Calculated properties

3C-carborundum [F-43m], Cu_Si defect, 3C polytype, charge -1, spin 1, about C3v symmetry, nucleus: Si with 4 C at 1.84 to 1.90 Å, 3.13 Å from the atom with the most spin, mean of 3 alike
functional: DD-PBE0 on HSE06 geometries
remark: the isotropic part lacks core polarization
²⁹Si a_iso: 8.50 MHz
axial component b of the ²⁹Si hyperfine tensor (A∥ = a + 2b): 0.19 MHz

ZrSiO4 [I41/amd], F on O's site next to a vacancy of Zr, charge 0, spin 1/2, about C1 symmetry, nucleus: Si with 4 O at 1.60 to 1.69 Å, 1.69 Å from the atom with the most spin
functional: HSE06
remark: this charge is never the stable one; the isotropic part lacks core polarization
²⁹Si a_iso: 32.9 MHz
axial component b of the ²⁹Si hyperfine tensor (A∥ = a + 2b): -0.99 MHz

diamond cubic Si [Fd-3m], Ag on Si's site, charge +1, spin 1, about Cs symmetry, nucleus: Si with 4 Si at 2.35 to 2.36 Å, 5.84 Å from the atom with the most spin, mean of 4 alike
functional: HSE06
remark: the ground state is unsure; the isotropic part lacks core polarization
²⁹Si a_iso: -3.22 MHz
axial component b of the ²⁹Si hyperfine tensor (A∥ = a + 2b): -1.06 MHz

zinc blende Si0.5Ge0.5, Cr_Si defect, an ordered alloy, charge 0, spin 1, about Td symmetry, nucleus: Si with 4 Ge at 2.39 to 2.40 Å, 3.92 Å from the atom with the most spin, mean of 12 alike
functional: r2SCAN on HSE06 geometries
remark: may be spin-contaminated; the isotropic part lacks core polarization
²⁹Si a_iso: -7.63 MHz
axial component b of the ²⁹Si hyperfine tensor (A∥ = a + 2b): 0.40 MHz

tetragonal hafnium orthosilicate [I4_1/amd], N_O-Si_Hf, charge 0, spin 1/2, about Cs symmetry, nucleus: Si with 5 O at 1.80 to 2.00 Å, 1 N at 1.93 Å and 1 Si at 2.61 Å, part of the defect, 1.93 Å from the atom with the most spin
functional: DD-PBE0 on HSE06 geometries
remark: the isotropic part lacks core polarization
²⁹Si a_iso: 44.4 MHz
axial component b of the ²⁹Si hyperfine tensor (A∥ = a + 2b): 1.13 MHz

β-trisilicon tetranitride [P6_3/m], C_Si-Ti_Si, charge -3, spin 1/2, about C1 symmetry, nucleus: Si with 4 N at 1.70 to 1.76 Å, 2.95 Å from the atom with the most spin
functional: PBEsol on HSE06 geometries
remark: the isotropic part lacks core polarization
²⁹Si a_iso: -8.97 MHz
axial component b of the ²⁹Si hyperfine tensor (A∥ = a + 2b): -0.93 MHz

Si2N2O [Cmc21], C on N's site next to C on N's site, charge -1, spin 1/2, about C1 symmetry, nucleus: Si with 1 O at 1.64 Å, 2 N at 1.72 to 1.73 Å and 1 C at 1.79 Å, 1.79 Å from the atom with the most spin
functional: DD-PBE0 on HSE06 geometries
remark: the isotropic part lacks core polarization
²⁹Si a_iso: 34.6 MHz
axial component b of the ²⁹Si hyperfine tensor (A∥ = a + 2b): -1.51 MHz